Within r²SCAN+rVV10//rev-vdW-DF2, MoO(H2O)N adsorbed on Mo/N-terminated β-Mo2N(001) (remark: the same calculation in rev-vdW-DF2 missed its lab check) is found to have a formation energy (against Mo(s), NH3(g), H2O(g) and H2(g)) of -1.39 eV.